Simulation summary

Within DFT (r2SCAN), the (101̄2) surface plane of YRh₅ (space group P6/mmm, no. 191) is found to have a γ_surf of 2.09 J/m2.
The (311) surface plane of cubic Laves phase HfW₂ (slab: large) was studied in BEEF-vdW, on RPBE's structures, where its adsorption energy ΔE_ads of H₂O calculated with the BEEF-vdW functional equals -0.92 eV, its adsorption energy ΔE_ads of NH₃ calculated with the BEEF-vdW functional equals -1.29 eV and its BEEF-vdW adsorption energy difference (H₂O minus NH₃) equals 0.374 eV.
Within hybrid DFT (HSE06), AgPdF₄ (space group C2/m, no. 12) is found to have a calculated Eg of 1.53 eV.
Within DFT (r2SCAN), TiVC₂ (space group R3̄m, no. 166) is found to have a ρ_calc of 5.39 g/cc, a formation energy with respect to competing phases of 25 meV atom⁻¹, a cohesive energy per atom of 6.91 eV atom⁻¹ and a D(EF) of 0.40 per eV per atom.